Sc2Ni2Sn (Immm) by PET-OMat-S (machine-learned potential) (remark: without LO-TO splitting) -> highest phonon wavenumber at q = 0 (without LO–TO splitting) 258 cm^-1
MgTe (magnesium telluride) (R-3m), uniaxially strained by +2% along [11-20] by HSE06+D3 (remark: without LO-TO splitting) -> highest phonon wavenumber at q = 0 (without LO–TO splitting) 257 cm^-1
Hg4Zn3Se2Te5 (R3m) by Stillinger-Weber (force field) (remark: without LO-TO splitting) -> highest phonon wavenumber at q = 0 (without LO–TO splitting) 291 cm^-1
Ag2HgSnS3Se (Cm), -2% uniaxial strain along [010] by BEEF-vdW (remark: without LO-TO splitting) -> highest phonon wavenumber at q = 0 (without LO–TO splitting) 306 cm^-1